According to harmonic transition-state theory on RPBE//rev-vdW-DF2, the reaction Rh(acac)(CO)2* → Rh(acac)(CO)* + CO* on Rh(211) precovered with 1.7 acac per nm² (1.78 nm² cell, acac: acetylacetonate) (remark: any barrier to entering the layer is left out; may be too fast, as any rise to the separated fragments isn't counted) has a log10 of the reactive sticking coefficient at 300 °C, neglecting site blocking by the layer of -9.3.
According to harmonic transition-state theory on RPBE//rev-vdW-DF2, N2O* dissociation to NO* + N* on CH2CHCHCH2/Mo(110) with 1.8 CH2CHCHCH2 species/nm² (periodic surface cell of 1.12 square nanometres) (remark: the layer has a lower arrangement that the search missed; the layer rearranges into a higher form than its reference, and a lower one may exist) has a log10 of the reactive sticking coefficient at 300 °C, neglecting site blocking by the layer of 0.0.
According to harmonic transition-state theory on RPBE//rev-vdW-DF2, the reaction Ru(PhEt)(chd)* → Ru(PhEt)* + chd* on Ru(10-15) precovered with 11.8 H per nm² (1.69 nm² cell, PhEt: ethylbenzene, chd: 1,3-cyclohexadiene) (remark: the barrier may be far too high, as the top wasn't joined to the reactant; any barrier to entering the layer is left out; no saddle, as the path falls straight to the products; may be too fast, as any rise to the separated fragments isn't counted) has a log10 of the reactive sticking coefficient at 300 °C, neglecting site blocking by the layer of -8.7.
At the harmonic transition-state theory on r2SCAN+rVV10//rev-vdW-DF2 level, the dissociation of adsorbed N2H4 into 2 adsorbed NH2 on Ir(211) at a Cp precoverage of 1.6 nm⁻² (periodic surface cell of 1.82 square nanometres) (remark: the same calculation in rev-vdW-DF2 missed its lab check on clean surfaces' barriers; any barrier to entering the layer is left out) shows a log10 of the reactive sticking coefficient at 300 °C, neglecting site blocking by the layer of 0.0.
According to harmonic transition-state theory on RPBE//rev-vdW-DF2, the reaction Ni(CH2CHCH2)(Cp)* → Ni(CH2CHCH2)* + (Cp)* on Ni-terminated δ-Ni2Si(100) (axes b < a < c) precovered with 22.9 Ni per nm² (1.05 nm² cell) (remark: the program warned about an electronic state; may be too fast, as any rise to the separated fragments isn't counted) has a log10 of the reactive sticking probability at 300 °C of 0.0.
At the harmonic transition-state theory on optB88-vdW//rev-vdW-DF2 level, the reaction Co(acac)2* → Co(acac)* + acac* on Co/Si-terminated CoSi(100) precovered with 14.1 Si per nm² (1.56 nm² cell, acac: acetylacetonate) (remark: the same calculation in rev-vdW-DF2 missed its lab check on clean surfaces' barriers; the surface itself rearranges; DFT didn't follow the whole path; may be too fast, as any rise to the separated fragments isn't counted) shows a log10 of the reactive sticking probability at 300 °C of 0.0.
According to harmonic transition-state theory on r2SCAN+rVV10//rev-vdW-DF2, the reaction Ni(dmap)2* → Ni(dmap)* + dmap* on Ni/Si-terminated NiSi(111) precovered with 2.6 N(CH3)2 per nm² (1.54 nm² cell, dmap: 1-dimethylamino-2-propoxide) (remark: the same calculation in rev-vdW-DF2 missed its lab check on clean surfaces' barriers; the layer rearranges into a higher form than its reference, and a lower one may exist; any barrier to entering the layer is left out; may be too fast, as any rise to the separated fragments isn't counted) has a log10 of the reactive sticking coefficient at 300 °C, neglecting site blocking by the layer of 0.0.